Simulation summary

| Formula | Symmetry | Case | Method | Remark | Result |
|---|---|---|---|---|---|
| Σ29 (730)[001] symmetric tilt grain boundary in diamond-cubic Si | - | - | r²SCAN | not checked against measurements | work of separation relative to the crystal's relaxed free surfaces 2.79 J m⁻²; W<sub>sep</sub> (perfect crystal, cleaved on the boundary planes) 3.36 J m⁻² |
| gas-phase reaction VO(OiPr)3 → V(O)H(OiPr)2 + Me2CO | - | - | transition-state theory on ωB97M(2)//PBE0-D3(BJ) | not checked against measurements | log10 of the high-pressure-limit unimolecular rate constant k∞ in s⁻¹ at 200 °C -7.8; log10 of the high-pressure-limit unimolecular rate constant k∞ in s⁻¹ at 300 °C -3.9; log10 of the high-pressure-limit unimolecular rate constant k∞ in s⁻¹ at 400 °C -1.1 |
| 4H-SiC | - | Zr<sub>C</sub>, 4H polytype, quasi-cubic (k) C site, charge +1, 1 unpaired electron, Zr relaxed off the site, no free-carrier scattering, 1e20 defects/cm³, averaged over directions | r²SCAN + T-matrix and Boltzmann transport | this method missed its lab check on dopants that give free carriers; the defect's scattering is probably a little low; leaves out scattering by the defect's spin or reorientation | phononic thermal conductivity k<sub>ph</sub> at 200 K 218 W/m·K; phononic thermal conductivity k<sub>ph</sub> at 400 K 100 W/m·K; phononic thermal conductivity k<sub>ph</sub> at 600 K 70.7 W/m·K |
| a-Al<sub>2</sub>O<sub>3</sub> (7.2 OH/nm²) | - | reaction OH* + Hthd → thd* + H2O (Hthd = 2,2,6,6-tetramethyl-3,5-heptanedione (enol)), 2.22 nm² cell, gas at 10 Pa | transition-state theory on rev-vdW-DF2//r²SCAN+rVV10 | not checked against measurements; one patch of a glass that a learned potential made; the slab has a lower form | Arrhenius activation energy for product desorption into the gas phase at 250 °C 0.55 eV; 250 °C desorption rate constant of the gaseous product, as log10(k/s⁻¹) 11.5 |
| clean NiSi(010) slab (Miller indices referred to the Pnma cell with b shortest) | - | Ni atom (bonded to 8 C) of intact adsorbed NiCp2, coverage 0.89 per nm² | r²SCAN ΔSCF on r²SCAN+rVV10 geometries | its lab check passed, but had no case like this; the thin slab distorts; the surface is metastable, as it has a lower form; partly dissociated, with a bond stretched by over 18%; a charge-transfer final state, so the main line may lie higher; less sure for a transition metal in a compound | E<sub>B</sub>(Ni 2p3/2) − E<sub>B</sub>(substrate Ni 2p3/2) -0.48 eV; Ni 2p3/2 final-state shift vs. the substrate line 0.50 eV |
| an O vacancy with added F near the interface of amorphous Al2O3 on amorphous InGaZn4O7 | - | 0.4 Å into the amorphous Al2O3 from interface 2 | HSE06 | one site in one model; a nearby site is lower; a lower state of another sort isn't counted; includes a wider rearrangement of the stack; an unsure charge correction; a lower structure may be missing; not checked against measurements | F binding energy with E<sub>F</sub> at the valence band edge of a-InGaZn<sub>4</sub>O<sub>7</sub> (free-atom reference, positive = bound) 2.60 eV; binding energy with respect to atomic F (positive = exothermic binding) at E<sub>F</sub> = E<sub>V</sub> + E<sub>g</sub>/2 of amorphous InGaZn<sub>4</sub>O<sub>7</sub> 3.84 eV; energy required to remove the F atom to a free atom, with the Fermi level at the CBM of amorphous InGaZn<sub>4</sub>O<sub>7</sub> 5.07 eV |
| ordered Hf<sub>0.5</sub>Zr<sub>0.5</sub>O<sub>2</sub> | Pc, no. 7 | C<sub>O</sub>, polar orthorhombic phase, Hf and Zr in alternate (001) planes, charge +3, spin 1/2, on the O site with 2 Hf and 2 Zr at a mean 2.19 Å, about C1 symmetry, nucleus: Hf with 7 O at 2.03 to 2.25 Å, 3.2 Å from the atom with the most spin | PBEsol on HSE06 geometries | - | spin density integrated over the atom's Voronoi cell 0.014 electrons |
| rutile SnO<sub>2</sub> | - | H<sub>i</sub>, in the growth that favours it most, with chemical potentials relative to the elements of -0.71 eV for H | r²SCAN with HSE06 band edges + a hydrogenic model with r²SCAN's band mass | not checked against measurements | E<sub>f</sub>(q = 0, E<sub>F</sub> = E<sub>VBM</sub>) 0.90 eV |